Computed values

Compound; System; Theory; Remark; Energy as two hydroxyls less that as the whole molecule [eV]
one added water molecule (whole or as two hydroxyls) in amorphous In-Zn oxide (In:Zn = 5:1); at a site beside a void where it rests at charge 0 as two hydroxyls, with O bonded to In at 2.14 Å, In at 2.16 Å, and O bonded to In at 2.29 Å, In at 2.29 Å, In at 2.34 Å; r2SCAN; "a learned potential made the glass; not checked against measurements, and a related check on crystals missed; one site in one model; includes a lasting rearrangement of the glass"; -1.13
amorphous InGaZnO4 with one added water molecule (intact or forming two hydroxyl groups); at a site beside a void where it rests at charge 0 as two hydroxyls, with O bonded to Ga at 1.96 Å, Zn at 2.12 Å, In at 2.40 Å, and O bonded to Ga at 1.98 Å, Zn at 1.99 Å; r2SCAN; "a learned potential made the glass; not checked against measurements, and a related check on crystals missed; one site in one model"; -0.41
incorporated water (one molecule, as H2O or two hydroxyls) in amorphous In-Ga-Zn-O with [In]:[Ga]:[Zn] = 2:1:3; at a site beside a void where it rests at charge 0 as two hydroxyls, with O bonded to Zn at 2.01 Å, In at 2.18 Å, In at 2.30 Å, and O bonded to Zn at 1.92 Å, In at 2.13 Å; r2SCAN; "a learned potential made the glass; not checked against measurements, and a related check on crystals missed; one site in one model"; -0.80
incorporated water (one molecule, as H2O or two hydroxyls) in amorphous In-Ga-Zn-O with [In]:[Ga]:[Zn] = 2:3:1; at a site beside a void where it rests at charge 0 as a whole molecule, with O bonded to In at 2.26 Å; r2SCAN; "a learned potential made the glass; not checked against measurements, and a related check on crystals missed; one site in one model"; 0.05
one added water molecule (whole or as two hydroxyls) in amorphous Ga-Zn oxide (Ga:Zn = 1:1); at a site beside a void where it rests at charge 0 as two hydroxyls, with O bonded to Ga at 1.85 Å, Zn at 1.99 Å, Zn at 2.49 Å, and O bonded to Ga at 1.98 Å, Zn at 2.01 Å, Zn at 2.09 Å; r2SCAN; "a learned potential made the glass; not checked against measurements, and a related check on crystals missed; one site in one model; includes a lasting rearrangement of the glass"; -0.19
one added water molecule (whole or as two hydroxyls) in amorphous In-Ga-Zn oxide (In:Ga:Zn = 4:2:3); at a site beside a void where it rests at charge 0 as two hydroxyls, with O bonded to In at 2.19 Å, In at 2.19 Å, Ga at 2.29 Å, and O bonded to In at 2.13 Å, In at 2.16 Å; HISS; "a learned potential made the glass; not checked against measurements, and a related check on crystals missed; one site in one model"; -0.26
one added water molecule (whole or as two hydroxyls) in amorphous In-Ga oxide (In:Ga = 3:1); at a site beside a void where it rests at charge 0 as two hydroxyls, with O bonded to Ga at 1.94 Å, In at 2.18 Å, and O bonded to In at 2.21 Å, In at 2.23 Å; HSE06 (relaxed in HSE06); "a learned potential made the glass; not checked against measurements, and a related check on crystals missed; one site in one model"; -1.02
one added water molecule (whole or as two hydroxyls) in amorphous Ga-Zn oxide (Ga:Zn = 1:5); at a site beside a void where it rests at charge 0 as two hydroxyls, with O bonded to Zn at 2.01 Å, Zn at 2.05 Å, Zn at 2.09 Å, and O bonded to Ga at 1.94 Å, Zn at 2.07 Å, Zn at 2.12 Å; HISS; "a learned potential made the glass; not checked against measurements, and a related check on crystals missed; one site in one model; includes a lasting rearrangement of the glass"; -0.40